First-principles data

With DFT (r2SCAN), we obtain for a Ge-site vacancy neighboring H at an interstitial site in zincblende Si0.5Ge0.5 (an ordered alloy, net spin 1 μB at charge 0 and 0 μB at charge -1) (remark: the same atoms are lower as another defect; the spin is unsure; a lower electronic state was found; from an extrapolated curve; such values missed their lab check) an energy released on relaxing charge state 0 from the equilibrium geometry of charge state -1 to its own of 0.25 eV and an electron–phonon coupling strength (Huang–Rhys factor) in charge state 0, from the geometry of charge state -1 of 20.
With PBEsol + transition-state theory with r2SCAN vibrations, we obtain for V_Ti-V_Si divacancy in TiSi [Pnma] (remark: the same calculation in r2SCAN missed its lab check on diffusion in compounds; the path runs obliquely to this direction) a log10 D_d ∥ c (defect diffusivity in cm²/s, T = 300 °C) of -17.8.